Calculated properties

[r2SCAN + SOC] K2SrPbO4 (space group P2/m): valence-band spin splitting Δv = 0.00 meV, linear-in-k valence-band spin-splitting parameter = 0.00 eV Å, conduction-band spin splitting = 0.00 meV, spin-splitting parameter α of the conduction band = 0.00 eV Å
[r2SCAN] B2 NiTi: bare intraband plasma frequency ħω_p = 5.93 eV, energy of the lowest plasmon mode = 1.81 eV, energy width of the transparent range above the plasmon = 0.00 eV, solar absorptance of an opaque sample = 41 %, T_vis of a 10 nm film = 38 %, mean imaginary part of the interband dielectric function from 800 to 2500 nm = 25